Si–O bond cleavage in SiF$_{3}$-OSiH$_{3}$ (SiO$_{2}$ cluster model) by acetic acid in aqueous solution, 3 further explicit waters, etchant at 1 mol/L, associative path; ωB97M-V/C-PCM//B3LYP-D4 (remark: this method missed its lab check); Gibbs free energy barrier at 25 °C (largest rise from the reactants or any preceding minimum): 57.0 kJ/mol; log10 of the Eyring rate constant per bond (s⁻¹) at 25 °C and 1 M etchant: 2.8
gallium(III) nitride (GaN), nitrogen–iron defect pair (N$_\text{i}$–Fe$_\text{Ga}$), net spin 4 μB at charge 0 and 3 μB at charge -1; DD-r²SCAN; acceptor level (0/-1) above E$_{v}$: 2.92 eV; acceptor level (0/-1) below E$_{c}$: 0.77 eV
cubic scandium trialuminide (Al$_{3}$Sc) in No. 221, L12 structure, under a constant hydrostatic tension of 2 GPa, in tension along [100], other stresses relaxed, stress and strain counted from the hydrostatic state; r2SCAN meta-GGA (remark: past the first instability in r2SCAN); true stress σ at a tensile strain of 12.5%: 13.8 GPa; true stress σ at a tensile strain of 15%: 14.6 GPa; true stress σ at a tensile strain of 17.5%: 15.2 GPa; true stress σ at a tensile strain of 20%: 16.0 GPa; true stress σ at a tensile strain of 22.5%: 16.7 GPa; true stress σ at a tensile strain of 25%: 17.2 GPa
amorphous In-Ga-Zn oxide (In:Ga:Zn = 2:3:1), O atom (bonded to 2 In and 1 Ga; 3.36 Å from the defect) at an O vacancy holding one H (charge +1; as H on metal; the missing O was bonded to 1 In, 1 Ga and 2 Zn; nearest metals Zn at 1.9 Å, Zn at 2.0 Å, Ga at 2.1 Å, In at 2.4 Å and In at 3.3 Å); r2SCAN meta-GGA (remark: not checked against measurements; a learned potential made the glass; without the cell's charged background, about 0.2 eV higher per unit of positive charge; with the core hole its sign may differ); O 1s BE shift (initial state only) vs. mean O BE of the defect-free film: 0.06 eV; initial-state ΔBE(O 1s) vs. the same atom without the defect: 0.21 eV
bare C54-TiSi2(001), surface Ti atom (bonded to 8 Si, and to O of the adsorbate; 0.1 Å above the adsorbate-free surface's top heavy atom) beside reacted W(CO)6 (split into C6O5W (on Si and Ti) and O (on Si and Ti)), coverage 0.64 per nm²; PBEsol ΔSCF on r²SCAN+rVV10 geometries (remark: its lab check passed, but had no case like this; the thin slab distorts; the surface is metastable, as it has a lower form; other products may be lower); XPS chemical shift of Ti 2p3/2 from the substrate component: 0.55 eV
gallium(III) arsenide (GaAs), oxygen–magnesium defect pair (OAs–MgGa), charge 0, Cs symmetry, local vibrational mode: the 3rd highest of 4, shared by the defect's Mg and O; r2SCAN meta-GGA; ν$_{harm}$: 328 cm^-1; harmonic wavenumber for a supercell of 64 lattice sites with single-k-point sampling: 330 cm^-1; ω$_{harm}$ (¹⁶O→¹⁸O at defect O): 323 cm^-1; harmonic mode frequency ω (defect Mg as ²⁶Mg instead of ²⁴Mg): 323 cm^-1
gaseous InMe2(NH3), name: amminedimethylindium; binary-encounter-Bethe (BEB) theory on G0W0 levels//ωB97X-D3(BJ) (remark: not checked against measurements); total electron-impact ionization cross section at 8 eV: 0.507 Å²; total electron-impact ionization cross section at 10 eV: 1.24 Å²; total electron-impact ionization cross section at 12 eV: 2.12 Å²; total electron-impact ionization cross section at 15 eV: 3.96 Å²; total electron-impact ionization cross section at 20 eV: 7.11 Å²; total electron-impact ionization cross section at 30 eV: 11.6 Å²
amorphous Ga-Zn mixed oxide with a molar Ga-to-Zn ratio of 2:1, O atom (bonded to 2 Ga and 1 Zn; 2.56 Å from the defect) at an O vacancy with one H 2.8 Å away (charge -1; as H on metal; the missing O was bonded to 2 Ga and 1 Zn; the metals nearest to the vacant site are Ga at 1.5 Å, Ga at 1.5 Å, Zn at 2.6 Å, Ga at 3.5 Å and Zn at 3.5 Å); r2SCAN meta-GGA (remark: not checked against measurements; a learned potential made the glass; metals trap two of the electrons; without the cell's charged background, about 0.2 eV higher per unit of positive charge; with the core hole its sign may differ); O 1s BE shift (initial state only) vs. mean O BE of the defect-free film: -0.14 eV; initial-state ΔBE(O 1s) vs. the same atom without the defect: -0.58 eV